Relaxed structures from a DFT study of CH3CHI adsorbed on Ru(0001) precovered with 1.9 (Cp) per nm²

They can include metastable forms and reference structures, such as a clean host or a free molecule. Learned potentials proposed many of the starting structures, and made any amorphous part.

A slab (C17H19IRu100), relaxed in rev-vdW-DF2 with the first 50 atoms held:
137
Lattice="13.5531 0 0 -6.7765 11.7373 0 0 0 25" pbc="T T F"
Ru 0 1.565 6
Ru 2.711 1.565 6
Ru 5.421 1.565 6
Ru 8.132 1.565 6
Ru 10.842 1.565 6
Ru -1.355 3.912 6
Ru 1.355 3.912 6
Ru 4.066 3.912 6
Ru 6.777 3.912 6
Ru 9.487 3.912 6
Ru -2.711 6.26 6
Ru 0 6.26 6
Ru 2.711 6.26 6
Ru 5.421 6.26 6
Ru 8.132 6.26 6
Ru -4.066 8.607 6
Ru -1.355 8.607 6
Ru 1.355 8.607 6
Ru 4.066 8.607 6
Ru 6.776 8.607 6
Ru -5.421 10.955 6
Ru -2.711 10.955 6
Ru 0 10.955 6
Ru 2.711 10.955 6
Ru 5.421 10.955 6
Ru 1.355 0.782 8.138
Ru 4.066 0.782 8.138
Ru 6.777 0.782 8.138
Ru 9.487 0.782 8.138
Ru 12.198 0.782 8.138
Ru 0 3.13 8.138
Ru 2.711 3.13 8.138
Ru 5.421 3.13 8.138
Ru 8.132 3.13 8.138
Ru 10.843 3.13 8.138
Ru -1.355 5.477 8.138
Ru 1.355 5.477 8.138
Ru 4.066 5.477 8.138
Ru 6.777 5.477 8.138
Ru 9.487 5.477 8.138
Ru -2.711 7.825 8.138
Ru 0 7.825 8.138
Ru 2.711 7.825 8.138
Ru 5.421 7.825 8.138
Ru 8.132 7.825 8.138
Ru -4.066 10.172 8.138
Ru -1.355 10.172 8.138
Ru 1.355 10.172 8.138
Ru 4.066 10.172 8.138
Ru 6.777 10.172 8.138
Ru 0.003 10.949 10.241
Ru -0.007 1.565 10.279
Ru 2.709 1.563 10.284
Ru 5.418 1.563 10.285
Ru 8.135 1.562 10.283
Ru 10.85 1.568 10.263
Ru -1.354 3.91 10.272
Ru 1.353 3.918 10.281
Ru 4.068 3.919 10.277
Ru 6.774 3.915 10.28
Ru 9.489 3.918 10.264
Ru -2.718 6.255 10.276
Ru 0 6.259 10.285
Ru 2.703 6.263 10.26
Ru 5.421 6.262 10.259
Ru 8.136 6.259 10.261
Ru -4.068 8.617 10.282
Ru -1.354 8.602 10.275
Ru 1.357 8.61 10.28
Ru 4.064 8.605 10.279
Ru 6.772 8.598 10.279
Ru 5.423 10.947 10.252
Ru -5.423 10.958 10.27
Ru -2.709 10.955 10.258
Ru 2.718 10.958 10.276
Ru 1.348 0.783 12.325
Ru 9.489 0.794 12.348
Ru 0.042 3.148 12.325
Ru 2.675 3.135 12.323
Ru 5.427 3.123 12.314
Ru 8.137 3.166 12.31
Ru 1.35 5.455 12.331
Ru 9.457 5.466 12.327
Ru 0.045 7.837 12.334
Ru 8.153 7.838 12.318
Ru 2.686 7.851 12.327
Ru -4.103 10.174 12.328
Ru -1.359 10.173 12.348
Ru 1.389 10.155 12.322
Ru 4.07 10.156 12.329
Ru 6.821 10.172 12.322
Ru 4.042 0.802 12.432
Ru 6.777 0.789 12.379
Ru 12.224 0.762 12.379
Ru 10.846 3.118 12.424
Ru -1.355 5.477 12.371
Ru 4.052 5.466 12.375
Ru 6.791 5.476 12.443
Ru -2.726 7.819 12.357
Ru 5.436 7.841 12.36
H 0.224 8.024 14.311
C 11.035 0.312 14.448
C -0.269 11.327 14.437
C 6.245 1.013 14.492
C 9.789 1.074 14.47
C 4.773 1.176 14.525
C 12.157 1.216 14.512
C 10.178 2.497 14.534
C 11.61 2.583 14.54
C 4.522 5.383 14.504
C 6.644 6.422 14.545
C 4.332 6.818 14.452
C 5.624 7.484 14.49
C -1.531 10.592 14.461
C -2.598 11.605 14.512
C 5.982 5.149 14.55
I -2.429 6.405 14.729
H 3.402 7.309 14.752
H 0.673 10.87 14.755
H 4.313 10.999 14.753
H 9.526 3.268 14.946
H -1.383 3.427 14.943
H 7.643 6.59 14.948
H -3.592 11.387 14.905
H 8.925 0.703 15.023
H -0.439 0.957 14.965
H 6.916 1.718 14.986
H 4.287 2.047 14.968
H 6.417 4.248 14.984
H 3.806 4.72 14.993
H 0.815 6.497 15.045
H 5.768 8.443 14.992
H -1.622 9.638 14.987
C 0.325 7.432 15.366
H 1.031 8.059 15.936
C -0.938 7.256 16.033
H -1.404 8.103 16.553

A slab (C17H19IRu100), relaxed in rev-vdW-DF2 with the first 50 atoms held:
137
Lattice="13.5531 0 0 -6.7765 11.7373 0 0 0 25" pbc="T T F"
Ru 0 1.565 6
Ru 2.711 1.565 6
Ru 5.421 1.565 6
Ru 8.132 1.565 6
Ru 10.842 1.565 6
Ru -1.355 3.912 6
Ru 1.355 3.912 6
Ru 4.066 3.912 6
Ru 6.777 3.912 6
Ru 9.487 3.912 6
Ru -2.711 6.26 6
Ru 0 6.26 6
Ru 2.711 6.26 6
Ru 5.421 6.26 6
Ru 8.132 6.26 6
Ru -4.066 8.607 6
Ru -1.355 8.607 6
Ru 1.355 8.607 6
Ru 4.066 8.607 6
Ru 6.776 8.607 6
Ru -5.421 10.955 6
Ru -2.711 10.955 6
Ru 0 10.955 6
Ru 2.711 10.955 6
Ru 5.421 10.955 6
Ru 1.355 0.782 8.138
Ru 4.066 0.782 8.138
Ru 6.777 0.782 8.138
Ru 9.487 0.782 8.138
Ru 12.198 0.782 8.138
Ru 0 3.13 8.138
Ru 2.711 3.13 8.138
Ru 5.421 3.13 8.138
Ru 8.132 3.13 8.138
Ru 10.843 3.13 8.138
Ru -1.355 5.477 8.138
Ru 1.355 5.477 8.138
Ru 4.066 5.477 8.138
Ru 6.777 5.477 8.138
Ru 9.487 5.477 8.138
Ru -2.711 7.825 8.138
Ru 0 7.825 8.138
Ru 2.711 7.825 8.138
Ru 5.421 7.825 8.138
Ru 8.132 7.825 8.138
Ru -4.066 10.172 8.138
Ru -1.355 10.172 8.138
Ru 1.355 10.172 8.138
Ru 4.066 10.172 8.138
Ru 6.777 10.172 8.138
Ru 0.003 10.949 10.24
Ru -0.007 1.565 10.279
Ru 2.709 1.563 10.284
Ru 5.418 1.563 10.285
Ru 8.134 1.562 10.284
Ru 10.85 1.568 10.263
Ru -1.354 3.91 10.272
Ru 1.353 3.918 10.281
Ru 4.067 3.919 10.277
Ru 6.774 3.916 10.281
Ru 9.489 3.918 10.264
Ru -2.718 6.255 10.276
Ru 0.001 6.259 10.285
Ru 2.703 6.262 10.26
Ru 5.421 6.261 10.26
Ru 8.137 6.259 10.261
Ru -4.068 8.617 10.283
Ru -1.354 8.602 10.276
Ru 1.356 8.61 10.28
Ru 4.064 8.604 10.28
Ru 6.773 8.598 10.279
Ru 5.423 10.947 10.252
Ru -5.423 10.958 10.27
Ru -2.709 10.955 10.258
Ru 2.718 10.957 10.276
Ru 1.348 0.783 12.325
Ru 9.489 0.794 12.348
Ru 0.041 3.147 12.325
Ru 2.676 3.136 12.323
Ru 5.426 3.123 12.314
Ru 8.137 3.166 12.31
Ru 1.35 5.455 12.331
Ru 9.457 5.466 12.327
Ru 0.044 7.837 12.334
Ru 2.685 7.849 12.326
Ru 8.154 7.838 12.318
Ru -4.103 10.174 12.328
Ru -1.359 10.173 12.348
Ru 1.39 10.154 12.322
Ru 4.07 10.156 12.329
Ru 6.821 10.172 12.322
Ru 4.042 0.802 12.432
Ru 6.777 0.788 12.379
Ru 12.224 0.762 12.379
Ru 10.845 3.118 12.424
Ru -1.355 5.476 12.371
Ru 4.052 5.467 12.381
Ru 6.791 5.476 12.441
Ru -2.726 7.819 12.357
Ru 5.435 7.841 12.356
H 0.221 8.024 14.312
C 11.04 0.311 14.448
C -0.27 11.326 14.437
C 6.245 1.012 14.492
C 9.791 1.069 14.469
C 4.774 1.176 14.525
C 12.158 1.22 14.512
C 10.175 2.493 14.533
C 11.606 2.585 14.54
C 4.543 5.356 14.51
C 6.636 6.45 14.539
C 4.315 6.784 14.456
C 5.591 7.485 14.485
C -1.532 10.592 14.461
C -2.598 11.605 14.512
C 6.009 5.159 14.552
I -2.431 6.404 14.729
H 3.375 7.253 14.76
H 0.672 10.868 14.755
H 4.321 10.999 14.753
H 9.519 3.262 14.944
H -1.391 3.43 14.945
H 7.634 6.645 14.934
H -3.593 11.389 14.905
H 8.928 0.695 15.023
H -0.437 0.964 14.966
H 6.918 1.716 14.986
H 4.289 2.048 14.969
H 6.468 4.273 14.992
H 3.844 4.673 14.995
H 0.812 6.498 15.048
H 5.712 8.445 14.992
H -1.624 9.638 14.987
C 0.321 7.433 15.367
H 1.027 8.061 15.937
C -0.942 7.257 16.034
H -1.408 8.104 16.553

A slab (C17H19IRu100), relaxed in rev-vdW-DF2 with the first 50 atoms held:
137
Lattice="13.5531 0 0 -6.7765 11.7373 0 0 0 25" pbc="T T F"
Ru 0 1.565 6
Ru 2.711 1.565 6
Ru 5.421 1.565 6
Ru 8.132 1.565 6
Ru 10.842 1.565 6
Ru -1.355 3.912 6
Ru 1.355 3.912 6
Ru 4.066 3.912 6
Ru 6.777 3.912 6
Ru 9.487 3.912 6
Ru -2.711 6.26 6
Ru 0 6.26 6
Ru 2.711 6.26 6
Ru 5.421 6.26 6
Ru 8.132 6.26 6
Ru -4.066 8.607 6
Ru -1.355 8.607 6
Ru 1.355 8.607 6
Ru 4.066 8.607 6
Ru 6.776 8.607 6
Ru -5.421 10.955 6
Ru -2.711 10.955 6
Ru 0 10.955 6
Ru 2.711 10.955 6
Ru 5.421 10.955 6
Ru 1.355 0.782 8.138
Ru 4.066 0.782 8.138
Ru 6.777 0.782 8.138
Ru 9.487 0.782 8.138
Ru 12.198 0.782 8.138
Ru 0 3.13 8.138
Ru 2.711 3.13 8.138
Ru 5.421 3.13 8.138
Ru 8.132 3.13 8.138
Ru 10.843 3.13 8.138
Ru -1.355 5.477 8.138
Ru 1.355 5.477 8.138
Ru 4.066 5.477 8.138
Ru 6.777 5.477 8.138
Ru 9.487 5.477 8.138
Ru -2.711 7.825 8.138
Ru 0 7.825 8.138
Ru 2.711 7.825 8.138
Ru 5.421 7.825 8.138
Ru 8.132 7.825 8.138
Ru -4.066 10.172 8.138
Ru -1.355 10.172 8.138
Ru 1.355 10.172 8.138
Ru 4.066 10.172 8.138
Ru 6.777 10.172 8.138
Ru 0.005 1.567 10.245
Ru 2.71 1.567 10.277
Ru 5.427 1.562 10.277
Ru 8.122 1.562 10.269
Ru 10.841 1.568 10.255
Ru -1.35 3.903 10.281
Ru 1.355 3.907 10.283
Ru 4.067 3.912 10.285
Ru 6.771 3.911 10.262
Ru 9.487 3.911 10.286
Ru 0.001 6.247 10.267
Ru -2.715 6.253 10.267
Ru 2.709 6.26 10.266
Ru 5.413 6.277 10.271
Ru 8.135 6.277 10.272
Ru -4.062 8.613 10.259
Ru -1.354 8.618 10.265
Ru 1.35 8.612 10.283
Ru 4.06 8.609 10.271
Ru 6.774 8.603 10.257
Ru -5.419 10.956 10.282
Ru -2.692 10.955 10.294
Ru -0.004 10.956 10.251
Ru 2.696 10.963 10.291
Ru 5.414 10.954 10.267
Ru 1.402 0.793 12.328
Ru 4.026 0.798 12.334
Ru 9.487 0.764 12.319
Ru 12.173 0.79 12.338
Ru 2.724 3.131 12.335
Ru 8.117 3.131 12.332
Ru -1.359 5.46 12.323
Ru 1.414 5.461 12.322
Ru 4.017 5.5 12.323
Ru 6.768 5.479 12.303
Ru 9.488 5.493 12.308
Ru -2.721 7.816 12.338
Ru 0.035 7.786 12.346
Ru 2.713 7.815 12.329
Ru -4.061 10.208 12.318
Ru 1.394 10.188 12.329
Ru 4.007 10.169 12.325
Ru 6.771 10.199 12.322
Ru 0.01 3.137 12.407
Ru 5.401 3.138 12.36
Ru 10.819 3.155 12.417
Ru 5.416 7.817 12.397
Ru 8.123 7.834 12.398
Ru -1.363 10.129 12.44
Ru 6.753 0.788 12.499
C 6.67 0.74 14.402
C 11.969 1.199 14.449
C -1.177 7.14 14.401
C -0.325 1.946 14.462
C 10.892 2.203 14.48
C -0.602 3.363 14.515
C 11.476 3.516 14.523
C 7.496 7.724 14.53
C 6.016 7.779 14.525
C -2.366 7.981 14.459
C 0.004 7.962 14.506
C 7.979 9.075 14.47
C 5.644 9.171 14.464
C -1.883 9.375 14.537
C 6.846 9.993 14.455
I 6.855 4.067 14.607
C -0.447 9.346 14.551
H -1.182 6.082 14.685
H 0.621 1.517 14.803
H -4.584 9.387 14.804
H 4.66 9.545 14.765
H 7.643 0.678 14.931
H 4.541 0.842 14.886
H 9.893 1.982 14.862
H 0.952 7.624 14.924
H 0.19 10.15 14.915
H 6.902 10.97 14.934
H 11.856 0.258 14.993
H 0.07 4.065 15.012
H 10.967 4.369 14.974
H 8.046 6.905 14.994
H 5.397 7.021 15.005
H -3.254 7.643 14.999
H -2.47 10.175 14.984
C 5.533 0.792 15.371
H 5.629 1.676 16.028
H -1.219 11.655 16.05

A slab (C17H19IRu100), relaxed in rev-vdW-DF2 with the first 50 atoms held:
137
Lattice="13.5531 0 0 -6.7765 11.7373 0 0 0 25" pbc="T T F"
Ru 0 1.565 6
Ru 2.711 1.565 6
Ru 5.421 1.565 6
Ru 8.132 1.565 6
Ru 10.842 1.565 6
Ru -1.355 3.912 6
Ru 1.355 3.912 6
Ru 4.066 3.912 6
Ru 6.777 3.912 6
Ru 9.487 3.912 6
Ru -2.711 6.26 6
Ru 0 6.26 6
Ru 2.711 6.26 6
Ru 5.421 6.26 6
Ru 8.132 6.26 6
Ru -4.066 8.607 6
Ru -1.355 8.607 6
Ru 1.355 8.607 6
Ru 4.066 8.607 6
Ru 6.776 8.607 6
Ru -5.421 10.955 6
Ru -2.711 10.955 6
Ru 0 10.955 6
Ru 2.711 10.955 6
Ru 5.421 10.955 6
Ru 1.355 0.782 8.138
Ru 4.066 0.782 8.138
Ru 6.777 0.782 8.138
Ru 9.487 0.782 8.138
Ru 12.198 0.782 8.138
Ru 0 3.13 8.138
Ru 2.711 3.13 8.138
Ru 5.421 3.13 8.138
Ru 8.132 3.13 8.138
Ru 10.843 3.13 8.138
Ru -1.355 5.477 8.138
Ru 1.355 5.477 8.138
Ru 4.066 5.477 8.138
Ru 6.777 5.477 8.138
Ru 9.487 5.477 8.138
Ru -2.711 7.825 8.138
Ru 0 7.825 8.138
Ru 2.711 7.825 8.138
Ru 5.421 7.825 8.138
Ru 8.132 7.825 8.138
Ru -4.066 10.172 8.138
Ru -1.355 10.172 8.138
Ru 1.355 10.172 8.138
Ru 4.066 10.172 8.138
Ru 6.777 10.172 8.138
Ru 5.42 10.955 10.245
Ru -0.003 1.564 10.285
Ru 2.709 1.566 10.281
Ru 5.417 1.565 10.266
Ru 8.134 1.563 10.284
Ru 10.85 1.564 10.274
Ru -1.357 3.903 10.274
Ru 1.348 3.921 10.272
Ru 4.065 3.922 10.271
Ru 6.776 3.916 10.273
Ru 9.487 3.918 10.27
Ru -2.715 6.261 10.28
Ru -0.001 6.26 10.281
Ru 2.702 6.261 10.264
Ru 5.422 6.255 10.258
Ru 8.135 6.257 10.257
Ru -4.065 8.613 10.288
Ru -1.357 8.604 10.29
Ru 1.353 8.611 10.276
Ru 4.062 8.604 10.265
Ru 6.771 8.601 10.279
Ru -5.417 10.958 10.275
Ru -2.71 10.954 10.267
Ru -0.004 10.954 10.255
Ru 2.711 10.962 10.263
Ru 1.357 0.801 12.322
Ru 6.757 0.789 12.346
Ru 0.036 3.137 12.327
Ru 2.672 3.144 12.318
Ru 5.426 3.122 12.309
Ru 10.822 3.139 12.32
Ru 8.14 3.155 12.319
Ru 9.453 5.443 12.327
Ru 1.347 5.452 12.33
Ru 0.048 7.827 12.335
Ru 2.68 7.833 12.319
Ru 5.433 7.829 12.346
Ru 8.146 7.836 12.317
Ru -4.096 10.169 12.329
Ru 1.367 10.154 12.31
Ru 4.058 10.184 12.34
Ru 6.812 10.175 12.321
Ru 4.029 0.802 12.419
Ru 9.484 0.808 12.419
Ru 12.225 0.796 12.409
Ru -1.355 5.456 12.38
Ru 4.055 5.46 12.373
Ru 6.786 5.474 12.444
Ru -2.729 7.803 12.365
Ru -1.368 10.159 12.421
H 0.261 7.922 14.294
C 4.355 6.86 14.435
C 4.048 10.675 14.449
C 3.976 0.074 14.522
C 6.289 0.614 14.46
C 4.919 1.159 14.486
C 10.203 1.228 14.52
C 11.68 1.155 14.52
C 4.526 5.421 14.5
C 6.662 6.433 14.535
C 5.657 7.509 14.473
C -2.036 10.548 14.519
C -0.64 10.886 14.489
C 5.266 11.5 14.475
C 2.919 11.622 14.486
C 5.982 5.17 14.551
I -2.4 6.306 14.749
H 3.427 7.361 14.733
H 6.229 11.121 14.827
H 4.692 2.158 14.865
H 7.662 6.589 14.941
H 0.135 10.214 14.862
H 1.949 11.341 14.893
H 2.977 0.155 14.952
H 7.082 1.106 15.032
H 12.307 1.929 14.963
H 9.661 2.071 14.953
H 6.41 4.264 14.984
H 3.802 4.776 15.002
H 5.819 8.466 14.973
H -2.421 9.628 14.96
H 3.995 9.744 15.021
H 0.811 6.419 15.096
C 0.334 7.372 15.379
H 1.041 8.009 15.938
C -0.945 7.249 16.019
H -1.41 8.124 16.488
